When a fluorine substitutional on oxygen (F_O) in LaAgOTe (P4/nmm) (optimal growth conditions for forming the defect) is calculated with r2SCAN with HSE06 band edges, the formation energy with Fermi level at valence band top (charge +1) is -0.67 eV. We ran DFT-r2SCAN on the (10-11) surface of Ti8Al4CN3 (P-3m1) (ending in Al over Ti, Ti, Al, N and Ti) and found that its work function is 4.00 eV. When the (010) surface of Ba2InAlSe5 (Cmc21) (ending in Se over Se and Al, from the bulk band edges) is calculated with DFT-HSE06, the ionization potential is 6.34 eV. We ran r2SCAN+rVV10 on Zn₂P₂Se₆(101̄1) surface (R3̄) (Se-terminated, with Zn beneath) and found that its tensile surface stress averaged over directions is 0.4 N/m. We ran DD-RSH-CAM on a phosphorus antisite on the gallium site (P_Ga) in GaAl₃P₄ (P4̄3m) and found that its zero phonon line (hole capture at charge +1) is 1.36 eV, its relaxation energy (hole capture at charge +1) is 0.25 eV, its mean phonon energy (hole capture at charge +1) is 42 meV, its lower bound on the Huang Rhys factor (hole capture at charge +1) is 5.9, its classical barrier to nonradiative capture (hole capture at charge +1) is 1.22 eV and its emission peak if radiative (hole capture at charge +1) is 1.11 eV. When MoSi2-type Ti₂Pd(001) surface (I4/mmm) (terminated by half a layer of Pd, with Ti beneath) is calculated with DFT-r2SCAN, the surface energy is 1.96 J/m2. We ran DFT-HSE06 on a nitrogen-site vacancy (V_N) in Ga₇BN₈ (Cm) (4b (0.08, 0.28, 0.53)) (remark: further charges may be stable) and found that its transition level above valence band (+2/+1) is 0.36 eV and its transition level below conduction band (+2/+1) is 3.06 eV. We ran DFT-r2SCAN on KCu₂VS₄(010) surface (Ama2) (S-terminated, with K beneath) and found that its calculated gap at face is 1.25 eV. When MnPd₇P₂(101) surface (I4/mmm) (terminated by half a layer of Pd, with Pd and P beneath) is calculated with DFT-r2SCAN, the work function is 4.58 eV. When Ca₂PN₃(021) surface (Cmce) (Ca-terminated, with N, Ca (out of CaN), N (out of CaN), P, N and Ca beneath) is calculated with DFT-r2SCAN, the calculated gap at face is 1.76 eV. When Sc on Hf's site next to Ti on Hf's site in HfO2 (Pca21) is calculated with DFT-HSE06 (remark: the host may rearrange around Sc_Hf–Ti_Hf(+1); the host may rearrange around Sc_Hf(+1)), the binding energy (positive if they attract) (Sc_Hf(+1) + Ti_Hf(0) → Sc_Hf–Ti_Hf(+1)) is 0.19 eV. When Ga₇AlSb₈(110) surface (F4̄3m) (Ga₄Sb₄-terminated, with Ga₃AlSb₄ beneath, from the bulk band edges) is calculated with DFT-HSE06, the ionization potential is 4.85 eV. We ran DFT-r2SCAN on Y₂B₅(111) surface (P2₁/c) (terminated by 2 B, with 3 Y beneath) and found that its surface energy is 1.60 J/m2. We ran PBE0 on Hf on Si's site next to N on O's site in alpha-quartz SiO2 (P3221) and found that its binding energy (positive if they attract) (Hf_Si(0) + N_O(+1) → Hf_Si–N_O(+1)) is 0.19 eV, its binding energy (positive if they attract) (Hf_Si(0) + N_O(0) → Hf_Si–N_O(0)) is -0.24 eV and its binding energy (positive if they attract) (Hf_Si(0) + N_O(-1) → Hf_Si–N_O(-1)) is -0.21 eV. We ran r2SCAN+rVV10 with HSE06 band edges on a hydrogen interstitial defect (Hᵢ) in luzonite-type InGa₃As₄ (optimal growth conditions for forming the defect) and found that its formation energy with Fermi level at valence band top (charge +1) is 1.42 eV and its formation energy with Fermi level at valence band top (charge -1) is 2.98 eV. When Al as a dilute alloying solute in rock-salt HfN is calculated with DFT-r2SCAN (remark: it replaces Hf; with a chemical potential of -1.16 eV for the replaced atom), the heat of solution from its element is 0.84 eV. We ran DFT-r2SCAN on Dy₂Mo₃Si₄(001) surface (P2₁/c) (terminated by half a layer of Mo, with Dy beneath) and found that its work function is 3.47 eV. When a tellurium antisite on the antimony site (Te_Sb) in GeSb₂Te₄ (R3m) (Wyckoff position 3a at (0, 0, 0.57), chemical potentials most favourable to the defect) is calculated with r2SCAN+rVV10 with HSE06 band edges (remark: further charges may be stable), the formation energy with Fermi level at valence band top (charge +1) is 0.89 eV, the formation energy with Fermi level at valence band top (charge 0) is 1.08 eV and the formation energy with Fermi level at valence band top (charge -1) is 1.24 eV. When SrCaGa₂N₂(100) surface (P4mm) (terminated by half a layer of CaGaN, with SrGaN beneath) is calculated with DFT-r2SCAN, the outer atoms move out from slab middle (Ca) is -0.30 Å, the outer atoms move out from slab middle (Ga) is 0.27 Å and the outer atoms move out from slab middle (N) is -0.09 Å. We ran DFT-HSE06 on a selenium-site vacancy (V_Se) in 2H beta-GaSe and found that its transition level above valence band (0/-1) is 1.24 eV, its transition level below conduction band (0/-1) is 0.64 eV, its transition level above valence band (-1/-2) is 1.62 eV and its transition level below conduction band (-1/-2) is 0.26 eV. When a random alloy of Ni0.492Pd0.508 (Fm-3m) is calculated with DFT-r2SCAN, the volume is 13.1 Å³/atom. When a random solid solution of PdSe₁₋ₓSₓ (x = 0.75) (P4₂/m) is calculated with DFT-r2SCAN, the formation energy is -0.44 eV/atom. We ran r2SCAN with HSE06 band edges on a native oxygen interstitial (Oᵢ) in AlVO₄ (C2/m) (optimal growth conditions for forming the defect) and found that its formation energy with Fermi level at valence band top (charge +2) is 0.34 eV, its formation energy with Fermi level at valence band top (charge +1) is 1.38 eV, its formation energy with Fermi level at valence band top (charge 0) is 3.06 eV, its formation energy with Fermi level at valence band top (charge -1) is 6.15 eV and its formation energy with Fermi level at valence band top (charge -2) is 7.58 eV. When the (001) surface of Ca2TiO4 (I4/mmm) (ending in O over Ca) is calculated with DFT-r2SCAN, the outer atoms move out from slab middle (O) is 0.00 Å.